In1 Sc2 Ti1 (P4/mmm, #123), on the lattice of Sc2ZrIn; WC; N(E) within ~0.2 eV of E_F: 1.278 states/eV per atom; ⟨v_F⟩: 2.608 10⁵ m/s